First-principles data

Be$_{2}$LiCsI$_{3}$BrCl$_{2}$ [C2, #5]
functional: r2SCAN, static, by perturbation theory
maximum static nonlinear optical coefficient d over all directions for parallel polarisations: 0.54 pm/V
static Kurtz–Perry coefficient d$_{KP}$: 0.35 pm/V

MgCsI$_{3}$ [P6$_{3}$/mmc, #194]
functional: the static χ⁽²⁾, static, by perturbation theory
maximum static nonlinear optical coefficient d over all directions for parallel polarisations: 0.00 pm/V
static Kurtz–Perry coefficient d$_{KP}$: 0.00 pm/V